Calculated properties

Q: What does r2SCAN-D4/SMD//B3LYP-D4 give for the aqueous cleavage of the Si-N bond of Si(NH2)3-NHCH3 (a cluster model of SiCN) by H3PO4 (3 further explicit waters, etchant at 1 mol/L, an alternative to the lowest path found, associative path) (remark: this method missed its lab check; ωB97M-V's Si-N barriers are far below those from measured etch rates)?
A: The overall free-energy barrier ΔG‡ (25 °C, largest climb from the reactants or any earlier minimum) is 49.7 kJ mol⁻¹.

Task: estimate the LC-ωPBE-D3(BJ)/SMD//B3LYP-D4 result for aqueous-phase rupture of the Si–O linkage by the OH⁻ ion in zirconium silicate modeled as the cluster Si(OH)$_{3}$-OZr(OH)$_{3}$ (3 further explicit waters, etchant at 1 mol/L, an alternative to the lowest path found, associative path) (remark: this method missed its lab check; the metal has fewer neighbors than in many solids, so may react far more easily than its film; the metal may hold too few waters; forms with a further bridge, which can be much lower, were left out).
Answer: overall free-energy barrier ΔG‡ (25 °C, largest climb from the reactants or any earlier minimum) 78.3 kJ mol⁻¹

Q: What does DLPNO-CCSD(T)/CBS//B3LYP-D4 plus ωB97M-V/SMD solvation give for the aqueous oxidation of the Si-Si bond of Si(SiH3)(NH2)(OH)-SiH3 (a cluster model of silicon with nitrogen) by HO2⁻ (3 further explicit waters, etchant at 1 mol/L, multistep oxidation) (remark: this method missed its lab check)?
A: The overall free-energy barrier ΔG‡ (25 °C, largest climb from the reactants or any earlier minimum) is 30.4 kJ mol⁻¹ and the log10 of the Eyring rate constant per bond (s⁻¹) at 25 °C and 1 M etchant is 7.5.

Task: estimate the r2SCAN-D4/SMD//B3LYP-D4 result for the aqueous wet-etch step in which two HF together break the Sn-O bond of the SnO$_{2}$ model Sn(OH)$_{3}$-OSn(OH)$_{3}$ (3 further explicit waters, etchant at 1 mol/L, its parts already together, an alternative to the lowest path found, a path on which the metal first binds the new group) (remark: this method missed its lab check; the metal has fewer neighbors than in many solids, so may react far more easily than its film; the metal may hold too few waters; ωB97M-V's barriers on metals are below measured ones; forms with a further bridge, which can be much lower, were left out).
Answer: overall free-energy barrier ΔG‡ (25 °C, largest climb from the reactants or any earlier minimum) 70.3 kJ mol⁻¹

Task: estimate the ωB97M-V/C-PCM//B3LYP-D4 result for the aqueous cleavage of the Si-O bond of Si(OH)2(O⁻)-OSiH3 (a cluster model of SiO2 in an alkali) by acid hydrolysis with H3O⁺ (3 further explicit waters, etchant at 1 mol/L, associative path) (remark: this method missed its lab check).
Answer: overall free-energy barrier ΔG‡ (25 °C, largest climb from the reactants or any earlier minimum) 82.8 kJ mol⁻¹ and log10 of the Eyring rate constant per bond (s⁻¹) at 25 °C and 1 M etchant -1.7

Task: estimate the DLPNO-CCSD(T)/CBS//B3LYP-D4 plus ωB97M-V/SMD solvation result for the aqueous cleavage of the Si-N bond of Si(NH2)3-NH2 (a cluster model of silicon nitride) by water (helped by F⁻) (3 further explicit waters, etchant at 1 mol/L, an alternative to the lowest path found, associative path) (remark: this method missed its lab check; ωB97M-V's Si-N barriers are far below those from measured etch rates).
Answer: overall free-energy barrier ΔG‡ (25 °C, largest climb from the reactants or any earlier minimum) 109.9 kJ mol⁻¹

Task: estimate the PBE0-D3(BJ)/SMD//B3LYP-D4 result for the aqueous oxidation of the Ge-H bond of GeH(SiH3)2-H (a cluster model of SiGe) by H2O2 (3 further explicit waters, etchant at 1 mol/L, one-step oxidation) (remark: this method missed its lab check; B3LYP-D4 and ωB97M-V disagree, so the saddle may be misplaced; ωB97M-V's barriers for Ge and SiGe are far above those from measured etch rates).
Answer: overall free-energy barrier ΔG‡ (25 °C, largest climb from the reactants or any earlier minimum) 126.6 kJ mol⁻¹ and log10 of the Eyring rate constant per bond (s⁻¹) at 25 °C and 1 M etchant -9.4

Task: estimate the r2SCAN-D4/SMD//B3LYP-D4 result for the hydrolysis in liquid water of the Si–C linkage of a Si(OH)$_{3}$-CH$_{3}$ cluster representing a low-dielectric-constant organosilicate (3 further explicit waters, in pure water, a second alternative to the lowest path found, dissociative path) (remark: this method missed its lab check).
Answer: overall free-energy barrier ΔG‡ (25 °C, largest climb from the reactants or any earlier minimum) 181.8 kJ mol⁻¹

Q: What does DLPNO-CCSD(T)/CBS//B3LYP-D4 plus ωB97M-V/SMD solvation give for oxidative attack by peroxyacetic acid on the Si–H bond of Si(OH)F$_{2}$-H in aqueous medium (3 further explicit waters, etchant at 1 mol/L, multistep oxidation) (remark: this method missed its lab check)?
A: The overall free-energy barrier ΔG‡ (25 °C, largest climb from the reactants or any earlier minimum) is 84.2 kJ mol⁻¹ and the log10 of the Eyring rate constant per bond (s⁻¹) at 25 °C and 1 M etchant is -2.0.

Q: What does ωB97M-V/C-PCM//B3LYP-D4 give for the aqueous cleavage of the Si-O bond of Si(OSi(OH)3)F2-OSi(OH)3 (a cluster model of SiO2) by OH⁻ (3 further explicit waters, etchant at 1 mol/L, associative path) (remark: this method missed its lab check)?
A: The overall free-energy barrier ΔG‡ (25 °C, largest climb from the reactants or any earlier minimum) is 47.6 kJ mol⁻¹ and the log10 of the Eyring rate constant per bond (s⁻¹) at 25 °C and 1 M etchant is 4.5.

Q: What does LC-ωPBE-D3(BJ)/SMD//B3LYP-D4 give for F⁻-induced scission of the Ge-H bond of Ge(GeH$_{3}$)$_{2}$F-H (a Ge model cluster) in water (3 further explicit waters, etchant at 1 mol/L, associative path) (remark: this method missed its lab check; ωB97M-V's barriers for Ge and SiGe are far above those from measured etch rates)?
A: The overall free-energy barrier ΔG‡ (25 °C, largest climb from the reactants or any earlier minimum) is 167.6 kJ mol⁻¹ and the log10 of the Eyring rate constant per bond (s⁻¹) at 25 °C and 1 M etchant is -16.6.

Q: What does PBE0-D3(BJ)/SMD//B3LYP-D4 give for the aqueous cleavage of the Si-N bond of Si(NH2)3-NHSi(CH3)3 (a cluster model of SiCN) by water (helped by H3PO4) (3 further explicit waters, etchant at 1 mol/L, associative path) (remark: this method missed its lab check; the vibrations don't confirm a saddle; probably overstates the barrier, as another protonated group would leave first; ωB97M-V's Si-N barriers are far below those from measured etch rates)?
A: The largest free energy barrier at 25 °C measured from the reactants or any preceding on- or off-pathway minimum is 89.8 kJ mol⁻¹ and the log10 of the Eyring rate constant per bond (s⁻¹) at 25 °C and 1 M etchant is -2.9.

Q: What does r2SCAN-D4/SMD//B3LYP-D4 give for the aqueous cleavage of the Si-O bond of Si(OH)3-OSi(OH)3 (a cluster model of SiO2) by OH⁻ (3 further explicit waters, etchant at 1 mol/L, associative path) (remark: this method missed its lab check)?
A: The overall free-energy barrier ΔG‡ (25 °C, largest climb from the reactants or any earlier minimum) is 50.8 kJ mol⁻¹ and the log10 of the Eyring rate constant per bond (s⁻¹) at 25 °C and 1 M etchant is 3.9.

Q: What does PBE0-D3(BJ)/SMD//B3LYP-D4 give for the Si(NH$_{2}$)$_{2}$(OH)-NHSiH$_{3}$ + HF reaction in water (Si–N bond breaking, silicon nitride cluster model) (3 further explicit waters, etchant at 1 mol/L, an alternative to the lowest path found, associative path) (remark: this method missed its lab check; ωB97M-V's Si-N barriers are far below those from measured etch rates)?
A: The overall free-energy barrier ΔG‡ (25 °C, largest climb from the reactants or any earlier minimum) is 47.3 kJ mol⁻¹.

Q: What does PBE0-D3(BJ)/SMD//B3LYP-D4 give for the aqueous cleavage of the Si-Si bond of SiH3-SiH3 (a cluster model of silicon) by F⁻ with NH4⁺ (3 further explicit waters, etchant at 1 mol/L, its parts already together, an alternative to the lowest path found, associative path) (remark: this method missed its lab check; rough, as a constrained structure stands in for a saddle)?
A: The overall free-energy barrier ΔG‡ (25 °C, largest climb from the reactants or any earlier minimum) is 105.2 kJ mol⁻¹.

Q: What does ωB97M-V/SMD//B3LYP-D4 give for the Si(NHSiH$_{3}$)$_{2}$(OH)-NHSiH$_{3}$ + NH$_{3}$ reaction in water (Si–N bond breaking, silicon nitride cluster model) (3 further explicit waters, etchant at 1 mol/L, an alternative to the lowest path found, associative path) (remark: this method missed its lab check; ωB97M-V's Si-N barriers are far below those from measured etch rates)?
A: The overall free-energy barrier ΔG‡ (25 °C, largest climb from the reactants or any earlier minimum) is 100.4 kJ mol⁻¹.